First-principles data

Compound; System; Functional; Remark; Result
otherwise H-covered Si(110); band of the bend of SiH bonded to three Si (4 modes per cell) at the reacting site before the step SiH3* → SiH* + H2(g) (at two bonded surface atoms (Si-SiH3 and Si-H)), 1.3 nm² cell; r2SCAN+rVV10; -; "harmonic wavenumber of the band's lowest mode 610 cm-1; harmonic wavenumber of the band's highest mode 650 cm-1"
amorphous SiO2 with 4.1 OH per nm²; band of the symmetric C-H stretch of CH3 bonded to N (2 modes per cell) at the reacting site after the step O-H* + SiMe2(NMe2)2 → O-SiMe(NMe2)2* + CH4, 1.5 nm² cell; r2SCAN+rVV10; "such values missed their lab check in r2SCAN+rVV10; one small patch, and a learned potential made the glass; the product may have lower forms"; "harmonic wavenumber of the band's lowest mode 2971 cm-1; harmonic wavenumber of the band's highest mode 2977 cm-1"
H/Ge(110) (H-capped everywhere but the reacting site); band of the bend of GeH bonded to three Ge (2 modes per cell) at the reacting site before the step SiH4(g) → SiH3* + H* (at two bonded surface atoms (bare Ge and bare Ge)), 1.4 nm² cell; r2SCAN+rVV10; -; "harmonic wavenumber of the band's lowest mode 566 cm-1; harmonic wavenumber of the band's highest mode 580 cm-1"
β-Si3N4(0001) with 6.0 NH2 and 6.0 NH per nm²; band of the rock of NH2 bonded to Si (5 modes per cell) at the reacting site before the step N-H* + Hf(NEtMe)4 → N-Hf(NEtMe)3* + HNEtMe, 1.5 nm² cell; r2SCAN+rVV10; such values missed their lab check in r2SCAN+rVV10; "harmonic wavenumber of the band's lowest mode 852 cm-1; harmonic wavenumber of the band's highest mode 909 cm-1"
hydroxylated (101̄0) surface of wurtzite ZnO (3.0 terminal OH/nm², 3.0 bridging OH/nm², 3.0 H₂O/nm²); "band of the bend of OH bonded to Zn (mixed with the torsion of OH2 bonded to Zn; 4 modes per cell), 1.3 nm² cell"; r2SCAN+rVV10; such values missed their lab check in r2SCAN+rVV10; "harmonic wavenumber of the band's lowest mode 712 cm-1; harmonic wavenumber of the band's highest mode 730 cm-1"
adsorbate-free (1̄11) face of monoclinic-phase HfO₂; band of the umbrella of CH3 bonded to Si (3 modes per cell) at the reacting site after the step SiMe3(NMe2) → SiMe3* + NMe2*, 1.3 nm² cell; r2SCAN+rVV10; "such values missed their lab check in r2SCAN+rVV10; the product may have lower forms"; "harmonic wavenumber of the band's lowest mode 1256 cm-1; harmonic wavenumber of the band's highest mode 1270 cm-1; harmonic wavenumber (as seen by a field normal to the surface) 1268 cm-1; harmonic wavenumber (as seen by a field parallel to the surface) 1258 cm-1"